Simulation summary

According to LDA, neutral H_i in ordered In0.75Ga0.25As in R3m (simulation box of 48 atoms) (remark: doubtful) has a total magnetization of the cell of 0.362 Bohr magnetons and a largest atomic spin magnetic moment of 0.102 Bohr magnetons.

At the r²SCAN level, Sn3CuAu3 in R-3 shows a density of 10.84 g cm⁻³, a mean distance to the closest neighbouring atom of 2.718 Å, a lattice constant a of 7.892 Å, a unit-cell parameter c of 17.23 Å and a mean interatomic distance between copper and its 12 nearest neighbouring atoms of 3.039 Å.